Computed values

Compound, Symmetry, System, Theory, Volume [Å³ per atom]
In4AlP5, "R3m, rhombohedral", (0001)-plane biaxial strain: -3%, PBE, 24.1
Ta5Nb, P2/m, +1.5% biaxial strain in the (001) plane, SevenNet-0 (machine-learned potential), 18.3
MgZn5O6, "R3, rhombohedral", (0001)-plane biaxial strain: +1%, MACE-MPA-0 (machine-learned potential), 12.5
SiCO4, "P2, monoclinic", (010)-plane biaxial strain: -2.4%, CHGNet 0.3.0 (machine-learned potential), 9.7